| formula | system | theory | log₁₀ of the 300 K free-electron density in electrons per cubic centimeter |
|---|---|---|---|
| aluminum nitride | density: 18, kelvin: 300, masses: electron 0.31 hole 1.78 | py-sc-fermi | 6.5 |